Crystal & Symmetry & Method & Result \\
\hline
Ba2Ag4GeBi3 & P-4m2 & r2SCAN+rVV10 & electrons per atom (filled shells, Ge 4p) 3.1; band centre from the Fermi level (filled shells, Ge 4p) -2.33 eV; electrons per atom (filled shells, Bi 6s) 1.8; band centre from the Fermi level (filled shells, Bi 6s) -11.06 eV; electrons per atom (filled shells, Bi 6p) 4.1; band centre from the Fermi level (filled shells, Bi 6p) -2.48 eV \\
trigonal rubidium scandium indium oxide (Rb2ScInO4) & P-3m1 & DFT-r2SCAN & electron effective mass 0.51 electron masses \\